Calculated properties

random substitutional bcc W0.833Re0.167 alloy at the midpoint of the (110) GSFE curve for slip vector 1/2[1-11], no solute enrichment or depletion; RPBE on r²SCAN geometries (remark: not checked against measurements); gamma-surface energy (GSFE): 1401 mJ/m²
the midpoint of the slip by 1/6[11-2] on (111) in a random fcc Ir0.833Ru0.167 alloy, without segregation; r2SCAN (remark: not checked against measurements); gamma-surface energy (GSFE): 749 mJ/m²
hcp Ru0.75Re0.25 random solid solution with the (0001) plane displaced by (1/2)(1/3)[1-100], no solute enrichment or depletion; r2SCAN (remark: not checked against measurements); gamma-surface energy (GSFE): 982 mJ/m²
random substitutional bcc Mo0.667Re0.333 alloy at the midpoint of the (110) GSFE curve for slip vector 1/2[1-11], no solute enrichment or depletion; PBEsol on r²SCAN geometries (remark: not checked against measurements); gamma-surface energy (GSFE): 1111 mJ/m²
the midpoint of the slip by 1/3[1-100] on (0001) in a random hcp Ru0.833W0.167 alloy, without segregation; PBEsol on r²SCAN geometries (remark: not checked against measurements); gamma-surface energy (GSFE): 848 mJ/m²
Ti (space group P63/mmc), generalized stacking fault at half the 1/3[1-100] slip vector on (0001), using a short periodic cell; r2SCAN (remark: not checked against measurements; a lower, probably false magnetic state was set aside); GSF energy per unit area: 427 mJ/m²
Ru (space group P63/mmc), generalized stacking fault at half the 1/3[1-100] slip vector on (0001), using a short periodic cell; PBEsol on r²SCAN geometries (remark: not checked against measurements); GSF energy per unit area: 999 mJ/m²
the midpoint of the slip by 1/6[11-2] on (111) in a random fcc Ag0.75Pd0.25 alloy, without segregation; PBEsol on r²SCAN geometries (remark: not checked against measurements); gamma-surface energy (GSFE): 150 mJ/m²
the midpoint of the slip by 1/6[11-2] on (111) in a random fcc Ag0.75Au0.25 alloy, without segregation; PBEsol on r²SCAN geometries (remark: not checked against measurements); gamma-surface energy (GSFE): 120 mJ/m²
midpoint of the 1/6[11-2](111) slip path in a random fcc Cu0.75Zn0.25 alloy, no solute enrichment or depletion; PBEsol on r²SCAN geometries (remark: not checked against measurements); gamma-surface energy (GSFE): 147 mJ/m²
the midpoint of the slip by 1/6[11-2] on (111) in a random fcc Ag0.917Sn0.083 alloy, without segregation; PBEsol on r²SCAN geometries (remark: not checked against measurements); gamma-surface energy (GSFE): 94.4 mJ/m²
random substitutional bcc Mo0.833Re0.167 alloy at the midpoint of the (110) GSFE curve for slip vector 1/2[1-11], no solute enrichment or depletion; PBEsol on r²SCAN geometries (remark: not checked against measurements); gamma-surface energy (GSFE): 1296 mJ/m²
Al (space group Fm-3m), midpoint of the slip by 1/6[11-2] on (111), in a short supercell; PBEsol on r²SCAN geometries (remark: not checked against measurements); GSF energy per unit area: 162 mJ/m²
midpoint of the 1/6[11-2](111) slip path in a random fcc Ag0.917Al0.083 alloy, no solute enrichment or depletion; RPBE on r²SCAN geometries (remark: not checked against measurements); gamma-surface energy (GSFE): 77.2 mJ/m²
hcp Ru0.917W0.083 random solid solution with the (0001) plane displaced by (1/2)(1/3)[1-100], no solute enrichment or depletion; RPBE on r²SCAN geometries (remark: not checked against measurements); gamma-surface energy (GSFE): 829 mJ/m²
random substitutional bcc Mo0.75Ti0.25 alloy at the midpoint of the (110) GSFE curve for slip vector 1/2[1-11], no solute enrichment or depletion; r2SCAN (remark: not checked against measurements); gamma-surface energy (GSFE): 1315 mJ/m²
the midpoint of the slip by 1/3[1-100] on (0001) in a random hcp Ru0.833Mo0.167 alloy, without segregation; PBEsol on r²SCAN geometries (remark: not checked against measurements); gamma-surface energy (GSFE): 860 mJ/m²
midpoint of the 1/6[11-2](111) slip path in a random fcc Cu0.917Ga0.083 alloy, no solute enrichment or depletion; r2SCAN (remark: not checked against measurements); gamma-surface energy (GSFE): 156 mJ/m²
Ag (space group Fm-3m), generalized stacking fault at half the 1/6[11-2] slip vector on (111), using a short periodic cell; PBEsol on r²SCAN geometries (remark: not checked against measurements); GSF energy per unit area: 118 mJ/m²
midpoint of the 1/6[11-2](111) slip path in a random fcc Ir0.667Ru0.333 alloy, no solute enrichment or depletion; r2SCAN (remark: not checked against measurements); gamma-surface energy (GSFE): 738 mJ/m²
midpoint of the 1/6[11-2](111) slip path in a random fcc Ag0.5Au0.5 alloy, no solute enrichment or depletion; PBEsol on r²SCAN geometries (remark: not checked against measurements); gamma-surface energy (GSFE): 116 mJ/m²
midpoint of the 1/6[11-2](111) slip path in a random fcc Ir0.75Pt0.25 alloy, no solute enrichment or depletion; PBEsol on r²SCAN geometries (remark: not checked against measurements); gamma-surface energy (GSFE): 559 mJ/m²
hcp Ti0.5Zr0.5 random solid solution with the (0001) plane displaced by (1/2)(1/3)[1-100], no solute enrichment or depletion; r2SCAN (remark: not checked against measurements; a lower, probably false magnetic state was set aside); gamma-surface energy (GSFE): 282 mJ/m²
the midpoint of the slip by 1/6[11-2] on (111) in a random fcc Cu0.75Ni0.25 alloy, without segregation; r2SCAN (remark: not checked against measurements; a lower, probably false magnetic state was set aside; this method probably overstates the magnetism); gamma-surface energy (GSFE): 221 mJ/m²